Calculated properties

HSE06 ΔSCF on r²SCAN geometries gives the nearest metal to an H on metal at an O vacancy holding one H (charge +1) in amorphous InGaZnO4 of low density (5.24 g/cm³) (remark: not checked against measurements; a learned potential made the glass; without the cell's charged background, about 0.2 eV higher per unit of positive charge; some sites aren't minima in HSE06; some sites include a lasting rearrangement of the glass) a Ga 2p ⟨ΔEb⟩ over 13 Ga sites (zero at the mean Ga binding energy of the film without defects) of 0.19 eV, a Ga 2p CLS (min. of 13 Ga sites, site BE minus average Ga BE in the defect-free film) of -0.36 eV, a Ga 2p chemical shift with respect to the average Ga 2p binding energy in the defect-free film, highest of 13 sites where that atom is gallium of 0.58 eV, a Zn 2p ⟨ΔEb⟩ over 7 Zn sites (zero at the mean Zn binding energy of the film without defects) of 0.32 eV, a Zn 2p CLS (min. of 7 Zn sites, site BE minus average Zn BE in the defect-free film) of -0.01 eV and a Zn 2p chemical shift with respect to the average Zn 2p binding energy in the defect-free film, highest of 7 sites where that atom is zinc of 0.90 eV.